Crystal; Space group; System; Theory; Remark; E_surf [J m⁻²]
PdCu; R-3m; (10-10) surface, 9.3 Å film; MEAM (force field); -; 1.54
Co2Ge; Pnma; (100)-oriented surface, 4.9 Å thick layer; HSE06; doubtful: it includes the strain energy of another functional's geometry; 0.65
alpha-Zr2N2S; -; (11-20)-oriented surface, 7.2 Å thick layer; PET-OMat-S (machine-learned potential); -; 1.46
RbNaO; P4/nmm; (100)-oriented surface, 6.1 Å thick layer; HSE06; -; 0.41
Pt2AgB; R3m; (11-20)-oriented surface, 7.6 Å thick layer; HSE06; doubtful: it includes the strain energy of another functional's geometry; 1.41
DyVO4; I41/a; (001) surface, 5.6 Å film; SCAN+rVV10; doubtful: it includes the strain energy of another functional's geometry; 0.79
CoPdP; P4/nmm; (100)-oriented surface, 8.9 Å thick layer; MACE-MPA-0 (machine-learned potential); -; 1.53
D024 TiPt3; -; (0001)-oriented surface, 6.7 Å thick layer; r²SCAN; -; 1.99
Sc4Zn3Al; R-3m; (11-20)-oriented surface, 11.7 Å thick layer; PET-OMAD-S (machine-learned potential); -; 1.35
NbRuGe; P-6m2; (11-20)-oriented surface, 10.6 Å thick layer; PET-MAD-S 1.6 (machine-learned potential); -; 2.39
Nb2W3Mo4; P-3m1; (10-10) surface, 7.7 Å film; PBEsol; -; 3.47
MgCdZn4O6; C2/m; (100)-oriented surface, 13.0 Å thick layer; WC; doubtful: it includes the strain energy of another functional's geometry; 1.17
SrIr2CuGa4; R-3m; (11-20)-oriented surface, 8.5 Å thick layer; HSE06; doubtful: it includes the strain energy of another functional's geometry; 1.04
Ti3ZnAl; Cmcm; (010)-oriented surface, 10.3 Å thick layer; PBEsol; -; 2.51
SrMgAg; Pnma; (001)-oriented surface, 8.8 Å thick layer; HSEsol; doubtful: it includes the strain energy of another functional's geometry; 0.69
Ti6Bi2N; P-3m1; (0001)-oriented surface, 4.8 Å thick layer; vdW-DF2; doubtful: it includes the strain energy of another functional's geometry; 1.05
La4Y4Sc; I4/mmm; (100)-oriented surface, 10.6 Å thick layer; r²SCAN; -; 1.02
Y5Ru4Ni; P4/mmm; (101) surface, 6.6 Å film; r2SCAN+rVV10; -; 2.11
MgZr2; C2/m; (10-11)-oriented surface, 13.7 Å thick layer; SevenNet-l3i5 (machine-learned potential); -; 0.88
In2Ga3P4As; Cm; (010) surface, 8.0 Å film; PET-OMat-S (machine-learned potential); -; 0.58
Al2WO6; P-31m; (11-20) surface, 7.2 Å film; r²SCAN; doubtful: the cell's symmetry or starting geometry may have kept it from a lower structure; 1.59
V4Pt; R-3m; (10-11) surface, 7.0 Å film; PET-MAD-S 1.6 (machine-learned potential); -; 3.01
tetragonal KBH4; -; (001)-oriented surface, 13.0 Å thick layer; PBEsol; -; 0.12
NiAs-type NbS; -; (10-10)-oriented surface, 11.3 Å thick layer; r²SCAN; -; 0.86
NaTl2AlF6; Fm-3m; (110) surface, 11.7 Å film; HSE06; -; 0.29
GeSc2Te4; I-4m2; (100)-oriented surface, 14.6 Å thick layer; HSE06; -; 0.23
Fe4ZnGa; C2/m; (100)-oriented surface, 14.0 Å thick layer; HSE06; doubtful: it includes the strain energy of another functional's geometry; 2.01
Fe6PtNi2; C2/m; (100)-oriented surface, 10.5 Å thick layer; HSE06; doubtful: it includes the strain energy of another functional's geometry; 2.07
HfTiGe; I4/mmm; (001) surface, 22.1 Å film; PBEsol; -; 2.00
V5Si3; I4/mcm; (101)-oriented surface, 8.4 Å thick layer; HSE06; doubtful: it includes the strain energy of another functional's geometry; 2.44
Cs2PbSbH; P2_1/m; (010)-oriented surface, 13.9 Å thick layer; rMS-RPBEl; doubtful: it includes the strain energy of another functional's geometry; 0.21
TiTa6Nb2; P-3m1; (0001)-oriented surface, 17.0 Å thick layer; HSEsol; doubtful: it includes the strain energy of another functional's geometry; 3.01